First-principles data

[PBEsol on HSE06 geometries] wurtzite AlN (P6₃mc, no. 186), defect pair of a vacant N site and substitutional Zn on the Al site (Va(N)–Zn(Al)), net charge -1, electron spin 1/2, roughly Cs local symmetry: total spin population on the Al atoms = 0.62 electrons, total spin population on the N atoms = 0.30 electrons, total spin population on the Zn atoms = 0.08 electrons
[r2SCAN+rVV10] β-Si₃N₄ (0001) facet functionalized with NH₂ at 6.0/nm² and NH at 6.0/nm², O atom (in C5CrO5; bonded to C; 5.1 Å above the adsorbate-free surface's top heavy atom) of the adsorbed product of the step Cr(CO)6 → Cr(CO)5* + CO, adsorption density 0.67 nm⁻² (remark: the product may have lower forms): d_O-C = 1.15 Å
[LAK + Boltzmann transport with a constant mean free path] Mg₃Pt (P6₃cm, no. 185), r2SCAN-relaxed structure (remark: the same calculation in r2SCAN missed its lab check; may not be converged): weak-field ordinary Hall coefficient at 295 K with the magnetic field along the a axis = 0.544 ×10⁻¹⁰ m³/C, ordinary Hall coefficient R0 in the low-field limit (T = 295 K, H ∥ c, negative for electrons) = 0.050 ×10⁻¹⁰ m³/C, orientationally averaged weak-field ordinary Hall coefficient at 295 K = 0.379 ×10⁻¹⁰ m³/C
[r2SCAN on HSE06 geometries] monoclinic HfO2 (P21/c), Nb on Hf's site next to interstitial H, charge +1, spin 1/2, about C1 symmetry, nucleus: O with 1 Nb at 2.09 Å and 3 Hf at 2.15 to 2.25 Å, 2.09 Å from the atom with the most spin (remark: in a test radical the isotropic part was over 25% off the all-electron value): Fermi contact hyperfine coupling a_iso of ¹⁷O = -4.80 MHz, anisotropic part b of the ¹⁷O hyperfine interaction (A∥ = a_iso + 2b) = -6.48 MHz
[optB88-vdW//rev-vdW-DF2] elementary step SiCl₃* → SiCl₂* + Cl* on δ-phase Ni₂Si(100) in the b < a < c axis setting (Ni termination) with Si pre-adsorbed at 13.4 per nm², surface cell area 1.05 nm² (remark: not checked against measurements; the surface itself rearranges; the layer rearranges into a higher form than its reference, and a lower one may exist): surface reaction energy ΔE, each adsorbate in its own cell = -0.62 eV
[optB88-vdW//rev-vdW-DF2] the reaction Ru(CH2CHCH2)2(cod)* → Ru(CH2CHCH2)2* + cod* on Ru(0001) precovered with 7.5 O per nm², 1.59 nm² cell, cod: 1,5-cyclooctadiene (remark: the same calculation in rev-vdW-DF2 missed its lab check on clean surfaces' barriers; the clean surface's value is doubtful; it binds differently on the clean surface): ΔEa,app (covered − clean), with gas-phase reference states = -0.29 eV
[HSE06 on r2SCAN geometries] a-InGaZnO (In:Ga:Zn = 10:1:1), Zn atom (bonded to 4 O; 2.40 Å from the defect) at interstitial H (charge -1; as a hydroxyl; nearest metals In at 2.3 Å, Zn at 2.4 Å, In at 2.5 Å, In at 2.7 Å and In at 2.9 Å) (remark: such values missed their lab check; a learned potential made the glass; it may ionize in a larger cell; metals trap two of the electrons, and in HSE06 such forms are almost never as stable as charge +1; includes a lasting rearrangement of the glass): C_Q(⁶⁷Zn) = 30.8 MHz
[finite-field PBEsol] H-covered In0.5Ga0.5P(001)-2×2, those unreacted P-H bonds that were held in place (3 per cell) around the step PH3(g) + H* → PH2* + H2(g) (at a surface P atom; with one H on each dimer), 1.3 nm² cell (remark: not checked against measurements; each bond is taken as a local mode): total IR int. of their str. modes (before step, out-of-plane E-field) = 6 km/mol
[HSE06 hybrid DFT] periclase (MgO), defect pair of a vacant Mg site and substitutional Na on the Mg site (Va(Mg)–Na(Mg)), charge 0, spin 3/2, about Cs symmetry, nucleus: O with 5 Mg at 2.13 to 2.22 Å, 2.9 Å from the atom with the most spin: Fermi contact hyperfine coupling a_iso of ¹⁷O = -15.1 MHz, anisotropic part b of the ¹⁷O hyperfine interaction (A∥ = a_iso + 2b) = -37.9 MHz, nuclear quadrupole coupling constant of ¹⁷O = -14.3 MHz, EFG asymmetry parameter η = 0.01, integrated spin magnetization in the atom's Voronoi volume = 0.767 electrons, l = 0 projected spin population in the atom's PAW sphere = 0.011 electrons
[r2SCAN+rVV10 + harmonic transition-state theory on rescaled r2SCAN geometries and vibrations] CoSi (P2₁3, no. 198), Cl interstitial migration (remark: not checked against measurements; the small cell strains the interstitial, raising its energy; the small cell strains the saddle, raising its energy; one saddle of the network is mostly a move of host atoms, with an assumed prefactor; an unconverged hop may be higher; a lower path may have been missed; most of the impurity would be trapped at vacancies, so a measured diffusivity would be lower): log10 of the diffusion coefficient in m²/s at 100 °C = -16.7, log10 of the diffusion coefficient in m²/s at 400 °C = -12.6, log10 of the diffusion coefficient in m²/s at 800 °C = -10.7, diffusion activation energy Q (from the slope of the Arrhenius plot at 400 °C) = 0.68 eV, common logarithm of the diffusion frequency factor D₀ in m²/s at 400 °C = -7.5
[r2SCAN+rVV10] amorphous SiO₂ surface with 4.1 OH groups per nm², band of the torsion of OH bonded to Si (one mode per cell) at the reacting site before the step O-H* + SiMe3(OEt) → O-SiMe2(OEt)* + CH4, cell area 1.5 nm² (remark: such values missed their lab check in r2SCAN+rVV10; one small patch, and a learned potential made the glass; less sure, as it couples to atoms that were held): band position (harmonic approximation) = 504 cm⁻¹, harmonic frequency with H replaced by D = 365 cm⁻¹
[HISS] an N vacancy with added 2 H near the interface of Al2O3 on Al0.25Ga0.75N(0001), 1.5 Å into the Al0.25Ga0.75N from interface 1, the Ga face, (0001), of Al0.25Ga0.75N against Al2O3 (remark: one site in one model; the defect moves or rebonds away from this site; includes a wider rearrangement of the stack; a lower state of another sort isn't counted; an unsure charge correction; its depth differs with its charge; not checked against measurements): E_pass (vs. H₂ molecules, EF at Al₀.₂₅Ga₀.₇₅N midgap, exothermic if negative) = 0.53 eV
[HSE06 hybrid DFT] rhombohedral Bi₂Se₃, substitutional Li on the Bi site (Li(Bi)) (remark: spin-orbit coupling matters here, and is left out; a charge may not be stable; this method missed its lab check): (+2/-2) transition level above the valence band = 0.08 eV, (+2/-2) transition level below the conduction band = 0.76 eV
[r2SCAN+rVV10] bare Co(0001) surface, C atom (bonded to H and 2 C, and to Co of the surface; one of 4 alike) of intact adsorbed CoCp2, adsorption density 1.19 nm⁻² (remark: partly dissociated, with a bond stretched by over 18%; at best metastable, as a reacted form is lower): d_C-H = 1.08 Å, lower end of the C–C bond-length range = 1.40 Å, longest C–C bond = 1.45 Å, d(C–Co_surf) = 2.33 Å, vertical position with respect to the top non-H surface atom prior to adsorption = 2.4 Å
[ωB97X-D3(BJ)] activated complex through which IrCl(CO)₃ and Al(C₂H₅)₃ exchange ligands in the gas phase to form Ir(C₂H₅)(CO)₃ and Al(C₂H₅)₂Cl, singlet pathway: imaginary frequency magnitude = 41 cm⁻¹, net Hirshfeld charge on the first reactant moiety = 0.12 e
[HSE06+D3(BJ)] interstitially incorporated H close to where an amorphous SiO₂ film meets a single layer of MoS₂, 0.4 Å from interface 2 on the monolayer MoS₂ side, q = +1: bonded to 1 O, q = -1: bonded to 1 S (remark: one site in one model): total spin magnetisation in charge state +1 = 0.00 μB, minimum bond length at the H atom (H–O bond), charge state +1 = 1.003 Å, net atomic charge on the H atom from IAO population analysis, charge state +1 = 0.39 e
[HSE06 + one-dimensional multiphonon theory] β-Ga₂O₃, defect pair of a vacant O site and substitutional S on the O site (Va(O)–S(O)), on O bonded to 3 Ga at 1.91 Å on average and O bonded to 3 Ga at 1.91 Å on average, magnetization 0 μB per cell at charge +2 and 1 μB per cell at charge +1, not the lowest-energy form at charge +2 (remark: one charge is never the lowest (negative U); one vibration describes it poorly; from an extrapolated curve; such values missed their lab check badly, and real capture can be far faster): σn (direct multiphonon, 150 K, q = +2) = 2.9e-14 cm²
[ωB97M-V//ωB97X-D3(BJ)] gas-phase dissociative ionization e⁻ + SbCl3(SMe2) → SbCl2(SMe2)⁺ + Cl + 2 e⁻ (remark: not checked against measurements): thermochemical threshold at 0 K = 9.75 eV
[HSE06 hybrid DFT] an O vacancy near the interface of orthorhombic HfO2(100) on amorphous SiO2, 4.6 Å into the amorphous SiO2 from interface 2, at a site bonded to 2 Si (remark: one site in one model; not converged with the cell's size; this method missed its lab check; includes rebonding): configuration coordinate displacement ΔQ for the +2/0 transition = 17.7 amu^½ Å
[rev-vdW-DF2] surface reaction cyclo[CCCHCHCH]* → CHCHCHCC* over the Hf/N-terminated (100) plane of HfN (remark: the saddle has no imaginary mode on a rigid slab; the barrier may be too low, as DFT didn't follow the whole path): carbon–carbon distance in the transition structure (bond being broken) = 2.54 Å, transition-state net Bader charge of the adsorbate = -1.81 e, ΔE_ZPE‡ for the forward reaction = -0.12 eV
[vdW-DF2] AlMe2(OiPr) adsorbed on W(110), with half a layer of O in threefold hollows (2×1), coverage 0.88 per nm², intact (remark: not checked against measurements; counts from the monomer, though the vapour can be largely dimers; at best metastable, as a reacted form is lower in r2SCAN+rVV10): adsorption energy, negative when adsorption is favourable = -1.86 eV
[optB88-vdW//rev-vdW-DF2] SiH₂I₂(ad) → SiHI₂(ad) + H(ad) on RuSi(110) (CsCl prototype, Ru/Si-terminated) with CO precoverage 6.2 nm⁻², surface cell area 0.97 nm² (remark: not checked against measurements; it may split as it lands): surface reaction energy ΔE, each adsorbate in its own cell = -0.54 eV
[r2SCAN meta-GGA] Br-modified Al(110) (2.2 Br nm⁻² added to the bare surface), recoil ejection of Br from the surface, outermost Br coordinated to 1 Al of the surface, kicked straight out along the normal, lateral cell area 0.90 nm², 0 K: Br–Al distance (bond to the surface, before recoil) = 2.31 Å, pre-recoil Bader charge QB of the Br that receives the kick = -0.78 e, mean partial charge from Bader analysis on the aluminum attached to it before momentum transfer = 0.67 e
[HSE06 hybrid DFT] hydrogen interstitial defect in a-In-Ga-O, In/Ga = 1/2, Fermi level at the conduction band edge, relative to ½H₂ (remark: a learned potential made the glass; the activation energy is too high, to judge by measurements): standard deviation across samples of the minimum formation energy plus long-range diffusion barrier, charge +1 = 0.08 eV
[r2SCAN meta-GGA] amorphous In-Ga-Zn oxide (In:Ga:Zn = 1:4:1), O atom (bonded to 3 Ga; 3.00 Å from the defect) at an O vacancy (charge +2; the missing O was bonded to 2 In and 1 Ga; nearest metals In at 2.3 Å, Ga at 2.7 Å, In at 2.8 Å, Ga at 3.1 Å and Ga at 3.3 Å) (remark: such values missed their lab check; a learned potential made the glass): C_Q(¹⁷O) = 6.15 MHz, EFG asymmetry parameter η = 0.37
[r2SCAN + one-dimensional multiphonon theory with HSE06 coupling] α-Al2O3 (R-3c), vacancy of O next to a vacancy of O, net spin 1 μB at charge -1 and 0 μB at charge -2 (remark: such values missed their lab check badly, and real capture can be far faster): σn (direct multiphonon, 300 K, q = -1) = 6.1e-18 cm²
[DD-r2SCAN] Ge-I, defect pair of Sn on a lattice site and S on a lattice site (Sn(Ge)–S(Ge)), total magnetic moment 1 μB for q = +1 and 0 μB for q = 0 (remark: it has rearranged away from the named sites; such values missed their lab check): lattice relaxation energy in charge state 0, starting from the relaxed structure of charge state +1 = 0.06 eV
[HSE06 + one-dimensional multiphonon theory] rutile GeO₂ (P4₂/mnm, no. 136), substitutional Al on the Ge site (Al(Ge)), total magnetic moment 1 μB for q = 0 and 0 μB for q = -1 (remark: from an extrapolated curve; near or past the s-wave limit, so it only shows fast capture; such values missed their lab check badly, and real capture can be far faster): direct multiphonon hole capture cross-section at 300 K, charge state -1 = 6.5e-14 cm², direct multiphonon hole capture cross-section at 150 K, charge state -1 = 4.4e-14 cm², direct multiphonon hole capture cross-section at 450 K, charge state -1 = 9.4e-14 cm², Cp (300 K, direct multiphonon capture, defect charge q = -1 before capture) = 6.7e-07 cm³/s, local Arrhenius activation energy of the cross-section for capturing a hole at charge -1, near 300 K = 0.02 eV
[r2SCAN meta-GGA] interfacial Al dangling bond backed by three N, with H added, in Si₃N₄ on the polar faces of Al₀.₂₅Ga₀.₇₅N, in Al₀.₂₅Ga₀.₇₅N, 0.7 Å from the metal-polar Al₀.₂₅Ga₀.₇₅N(0001)/Si₃N₄ interface (no. 1) (remark: one site in one model; a lower structure may be missing; not checked against measurements): E_bind(H) w.r.t. H_i 5.8 Å into Al₀.₂₅Ga₀.₇₅N, positive if bound, EF = E_midgap of Al₀.₂₅Ga₀.₇₅N = 0.59 eV, binding energy (positive if bound) relative to interstitial H 5.8 Å into the Al₀.₂₅Ga₀.₇₅N, Fermi level at the CBM of Al₀.₂₅Ga₀.₇₅N = 2.59 eV
[HSE06 hybrid DFT] C (Fd-3m, no. 227), defect pair of S on a lattice site and S on a lattice site (S(C)–S(C)), lowest-energy configuration for each charge state: minimum principal component of the elastic dipole tensor for q = 0 (positive = expansive) = 30.3 eV, P2 (q = 0), elastic dipole tensor eigenvalue with P1 ≤ P2 ≤ P3 (positive for expansion) = 30.3 eV, largest eigenvalue of the defect force-dipole tensor at charge 0 (positive when the defect expands the lattice) = 74.4 eV
[ωB97M-V/SMD//B3LYP-D4] INT3 species formed when aqueous H₃PO₄ cleaves the Si-O bond of the SiO₂ cluster model Si(OSiH₃)F₂-OSiH₃, 3 further explicit waters, etchant at 1 mol/L, associative path; at this point: adduct: bond order (Wiberg) of the Si–O linkage to the departing fragment = 0.40, intrinsic atomic orbital (IAO) charge on the Si center = 1.99 e, IAO atomic charge on the departing O atom = -0.84 e
[harmonic transition-state theory on optB88-vdW//rev-vdW-DF2] reaction Rh(Me-amd)(CO)2* → Rh(CO)2* + Me-amd* on Rh(111) precovered with 7.6 CO per nm², 1.57 nm² cell, Me-amd: N,N'-dimethylacetamidinate (remark: the same calculation in rev-vdW-DF2 missed its lab check on clean surfaces' barriers; any barrier to entering the layer is left out; may be too fast, as any rise to the separated fragments isn't counted): log10 of the reactive sticking coefficient at 300 °C, neglecting site blocking by the layer = 0.0